Calculated properties

* monoclinic F1 Mg1 Se1 in No. 12: GGA-PBEsol (remark: without LO-TO splitting) highest-frequency Γ mode without LO–TO splitting 423 cm^-1